First-principles data

monoclinic Mo1 Te4 W1 (space group C2/m), two-dimensional (2D) nanosheet, 2 layers / optB88-vdW / cleavage energy: 0.41 J/m2
α-germanium, (111) surface plane, 6.7 Å film, hydrogen-capped / r2SCAN (remark: doubtful: it includes the strain energy of another functional's geometry) / surface energy relative to the bulk and H2 molecules: 0.284 J/m²
alpha-Ga2O3 (space group R-3c), (0001) surface, 4.5 Å film / revPBE / calculated band gap: 2.51 eV [experiment: bulk Ga2O3 (α, corundum, R-3c): band gap = 5.1 eV]
WGeSn (space group C2/m) / PET-OMAD-S (machine-learned potential) / volume: 17.1 Å³/atom
stishovite (silicon(IV) oxide), (110) surface plane, 12.0 Å film / HSE06@PBE / electron affinity: 3.46 eV [experiment: SiO2 (amorphous): electron affinity = 0.9 eV (300 K, approximate)]
rhombohedral Bi2Te3 (dibismuth tritelluride) (space group R-3m), two-dimensional (2D) nanosheet, 1 layer / PBE+D3(BJ) / ionization potential: 5.36 eV [experiment: Bi2Te3 (R-3m): ionisation energy = 5.3 eV (photoemission threshold)]
rhombohedral N5 Nb1 Ti4 (space group R-3m), neutral Nb_Ti (site 2 of 2), 40-atom cell / r2SCAN / density of states within about 0.4 eV of the Fermi level: 0.398 states/eV per atom
wurtzite AlAs (space group P63mc), Ge substituting for Al, 25% Ge / r2SCAN / lattice constant a: 4.071 Å / lattice constant c: 6.519 Å / mean distance from the doped site to its 4 nearest neighbours: 2.481 Å / change in volume per atom: 2.266 %
PbFCl-type SrFBr / PET-MAD-S 1.6 (machine-learned potential) / formation energy: -3.47 eV/atom
hcp Ni (space group P63/mmc), (10-10) surface, 8.6 Å film / PBE / density of states within about 0.2 eV of the Fermi level: 1.845 states/eV per atom / spin polarisation near the Fermi level: -81.27 % / largest spin moment on one atom: 0.756 μB
1T-hafnium(IV) sulfide (space group P-3m1), two-dimensional (2D) nanosheet, 1 layer / optB88-vdW / calculated smallest direct gap: 2.078 eV
GaAl5AsP5 (space group Pmm2) / LDA / volume: 20.3 Å³/atom
monoclinic I2 Te2 Th1 (space group C2/m), two-dimensional (2D) nanosheet, 3 layers / HSE06 / electron affinity: 4.19 eV
orthorhombic AlH3 (aluminum trihydride) (space group Pnnm), (010) surface plane, 7.4 Å film / PBE / surface energy: 0.26 J/m2
orthorhombic Cd4 Se3 Te1 (space group Pmm2), Al_Cd (next to 4 Se), 25% Al / PBEsol (remark: doubtful) / net spin moment of the cell: 0.129 μB / largest spin moment on one atom: 0.023 μB
C2 Hf1 Si1, thin (11-20)-oriented layer, about 10 Å thick (on the ordered crystal's own axes), with Ta for the outermost Hf / PBEsol / density of states within about 0.2 eV of the Fermi level: 0.228 states/eV per atom
orthorhombic Ni1 Pd3 Pt2 Si3 (space group Amm2) / r2SCAN / calculated band gap: 0.00 eV
rhombohedral Bi2 Mn1 Se2 Te2 (space group R-3m), two-dimensional (2D) nanosheet, 1 layer / LDA / largest spin moment on one atom: 4.656 μB
HfMoN2 (space group P-6m2), Na substituting for Hf, 1 in 9 / PBEsol / density of states within about 0.4 eV of the Fermi level: 0.285 states/eV per atom
zinc-blende ZnSe, (110) surface plane, 8.1 Å film / PBE / surface energy: 0.31 J/m2 [experiment: surface energy = 0.6 J/m² ((110) face, fracture energy, fracture experiments)]
gamma-MoC (space group P-6m2), (11-20) surface, 8.7 Å film / PBE / work function: 4.23 eV [experiment: MoC (phase not stated): work function = 3.8 eV]
hexagonal Ba1 Cl6 Sr2 (space group P-6) / PBE+D4 / highest zone-centre vibration of the computed cell: 232.7 cm⁻¹ / energy of mixing from BaCl2 and SrCl2 in the P-62m structure: -8.602 meV/atom
omega-tungsten diboride, neutral V_B (site 3 of 3), 48-atom cell / PBEsol / density of states within about 0.4 eV of the Fermi level: 0.278 states/eV per atom
rhombohedral Cl1 Li4 N1 (space group R-3m), (11-20) surface plane, 7.2 Å film / PBEsol / mean distance to the nearest neighbour: 2.005 Å / distance between the film's outermost nuclei: 5.707 Å / shortest distance between two atoms: 1.867 Å
HfTiO4 (space group I41/a) / GW (G₀W₀@PBEsol) / calculated band gap: 5.13 eV [experiment: HfTiO4 (orthorhombic, Pbcn): optical gap = 3.42 eV (film, annealed, indirect allowed transition, XPS Hf:Ti 0.38:0.62, optical absorption)]
orthorhombic Ag2 Cu1 Sn1 (space group Pmn21), (100) surface plane, 7.1 Å film / PBEsol / calculated band gap: 0.00 eV
hexagonal K3P (tripotassium phosphide) (space group P63/mmc) / PBE0@PBE / calculated band gap: 1.69 eV
monoclinic Hf2 S8 Ti1 Zr1 (space group P2/m), two-dimensional (2D) nanosheet, 1 layer / PBE+D3(BJ) / calculated smallest direct gap: 0.633 eV
orthorhombic GaNbO4 (gallium orthoniobate) (space group Cmmm), (010) surface plane, 6.7 Å film / PET-OMat-S+D3(BJ) (machine-learned potential) / surface energy: 0.45 J/m2
hexagonal Fe3 Ge2 (space group P-6m2) / r2SCAN / magnetic moment: 1.31 μB/atom [experiment: Fe1.5Ge (alloy, Ni2In type, P63/mmc): saturation moment per atom = 0.84 μB]
rutile cobaltous fluoride, (001) surface plane, 8.0 Å film / PBEsol / calculated band gap: 0.00 eV
orthorhombic Mo1 S4 Zr1 (space group Pmma) / vdW-DF-cx / density of states within about 0.4 eV of the Fermi level: 0.556 states/eV per atom